First-principles data

tetragonal Si2W [I4/mmm], C11b lattice, tensile axis [100], 8 GPa isotropic pressure maintained, all other σij relaxed, σ and ε taken from the pressurized state by DFT-r2SCAN -> minimum acoustic wave modulus ρv_min² (10% strain in tension) 123.3 GPa, minimum acoustic wave modulus ρv_min² (12.5% strain in tension) 98.9 GPa
TaN [P-6m2], WC-type structure, in compression along [0001], other stresses relaxed by DFT-r2SCAN -> stiffness of the softest long-wavelength acoustic mode at 16% compressive strain 141.5 GPa, stiffness of the softest long-wavelength acoustic mode at 20% compressive strain 19.1 GPa
cubic CoSi2 [Fm-3m], fluorite structure, [111] tension at a constant hydrostatic pressure of 4 GPa, other stress components relaxed, stress and strain relative to the hydrostatic state by DFT-r2SCAN (remark: the structure may change to another form before the highest stress; past the first instability in r2SCAN) -> minimum acoustic wave modulus ρv_min² (25% strain in tension) 30.8 GPa, minimum acoustic wave modulus ρv_min² (30% strain in tension) 26.8 GPa
hexagonal AlN [P63mc], WZ, uniaxial strain ⊥ (10-10), laterally clamped by DFT-r2SCAN -> minimum acoustic wave modulus ρv_min² (18% strain in tension) 9.7 GPa
cubic Cu [Fm-3m], uniaxial tension along [100] superimposed on a constant hydrostatic pressure of 8 GPa, other stress components relaxed, stress and strain relative to the hydrostatic state by DFT-r2SCAN (remark: past the first instability in r2SCAN) -> minimum acoustic wave modulus ρv_min² (10% strain in tension) -3.1 GPa, minimum acoustic wave modulus ρv_min² (12.5% strain in tension) -9.4 GPa, minimum acoustic wave modulus ρv_min² (20% strain in tension) -24.2 GPa, minimum acoustic wave modulus ρv_min² (32.5% strain in tension) -37.0 GPa
TiN [Fm-3m], under a constant hydrostatic pressure of 8 GPa, in shear on (110) along [1-10], other stresses relaxed, stress and strain counted from the hydrostatic state by DFT-r2SCAN (remark: past the first instability in r2SCAN) -> effective elastic constant of the slowest sound wave at shear strain γ = 14% 94.7 GPa, effective elastic constant of the slowest sound wave at shear strain γ = 17.5% 50.5 GPa
cubic Ir [Fm-3m], uniaxial tension along [100] superimposed on a constant hydrostatic pressure of 8 GPa, other stress components relaxed, stress and strain relative to the hydrostatic state by DFT-r2SCAN (remark: past the first instability in r2SCAN) -> minimum acoustic wave modulus ρv_min² (12.5% strain in tension) 102.4 GPa, minimum acoustic wave modulus ρv_min² (20% strain in tension) 13.3 GPa
tetragonal MoSi2 [I4/mmm], C11b-type, pure shear on (110) along [1-11] (other stresses relaxed) with a constant 2 GPa hydrostatic tensile preload, stress and strain zeroed at the preload by DFT-r2SCAN -> effective elastic constant of the slowest sound wave at shear strain γ = 21% 46.7 GPa
cubic InP [F-43m], under [100] uniaxial compressive stress by DFT-r2SCAN -> stiffness of the softest long-wavelength acoustic mode at 24% compressive strain 5.2 GPa
cubic AlRu [Pm-3m], hydrostatic tensile loading by DFT-r2SCAN (remark: run without spin, though a magnetic state lies lower at the highest stress; past the first instability in r2SCAN) -> stiffness of the softest long-wavelength acoustic mode at 12% mean linear strain 32.1 GPa
cubic MgO [Fm-3m], shear plane (110), shear direction [1-10], remaining stresses zero by DFT-r2SCAN -> effective elastic constant of the slowest sound wave at shear strain γ = 14% 55.0 GPa
cubic AsGa [F-43m], under [111] uniaxial compressive stress by DFT-r2SCAN (remark: past the first instability in r2SCAN) -> stiffness of the softest long-wavelength acoustic mode at 20% compressive strain -1.0 GPa
Rh [Fm-3m], in biaxial tension in (110), equal strains in the plane, free along its normal by DFT-r2SCAN (remark: run without spin, though a magnetic state lies lower at the highest stress; past the first instability in r2SCAN) -> effective elastic constant of the slowest sound wave at a biaxial strain of 10% 42.9 GPa, effective elastic constant of the slowest sound wave at a biaxial strain of 12% 25.7 GPa
rhombohedral Al2O3 [R-3c], corundum structure, uniaxial tension along [10-1-1], all other stress components relaxed by DFT-r2SCAN -> minimum acoustic wave modulus ρv_min² (8.8% strain in tension) 30.3 GPa
SiC [P63mc], 4H polytype, in shear on (11-20) along [0001], other stresses relaxed by DFT-r2SCAN -> effective elastic constant of the slowest sound wave at shear strain γ = 21% 82.7 GPa, effective elastic constant of the slowest sound wave at shear strain γ = 31.5% 16.0 GPa
Mo [Im-3m], in hydrostatic tension by DFT-r2SCAN -> stiffness of the softest long-wavelength acoustic mode at 4% mean linear strain 68.4 GPa